With DFT (PBEsol), we obtain for a neutral Al antisite on the W site in WCrFeAl [F-43m] (vs. pure elements, 32 atoms/cell) a defect formation energy of -0.35 eV. With vdW-DF2, we obtain for the (010) surface of Cd2HgS3 [Cmc21] (7.2 Å film) (remark: doubtful: it includes the strain energy of another functional's geometry) a surface energy σ of 0.38 J/m^2. Calculations on Cr replacing W in WZn6 [Fm-3m] (site fraction 1/4) with PBEsol+DMFT yield a long-time d-shell moment in the paramagnet (maximum over sites) of 2.279 Bohr magnetons and a highest instantaneous on-site magnetic moment of the d electrons of 2.762 Bohr magnetons. With vdW-DF3-opt2, we obtain for δ-molybdenum mononitride [P63mc] a density of states N(E) averaged over approximately E_F ± 0.4 eV of 0.390 states/eV per atom. Calculations on La6Ag5Al [Cmmm] with hybrid DFT (HSE06) yield a density of states N(E) averaged over approximately E_F ± 0.4 eV of 0.771 states/eV per atom. With r²SCAN+D3(BJ)-ATM, we obtain for Sb replacing S in Ga2S2Te [I41md] (site fraction 1/12) (remark: doubtful) a total spin moment per cell of 0.333 Bohr magnetons and a highest spin moment of any atom of 0.068 Bohr magnetons. Calculations on palladium(IV) fluoride(100) [Fdd2] (13.8 Å thick) with HISS (remark: doubtful: the k-points may have missed a band edge, or a crossing of bands) yield a VBM depth below vacuum of 11.10 eV. With DFT (r2SCAN), we obtain for Ti replacing Ga in chalcopyrite copper thiogallate [I-42d] (6.25% Ti substitution) a total spin moment per cell of 1 Bohr magnetons and a highest spin moment of any atom of 0.803 Bohr magnetons.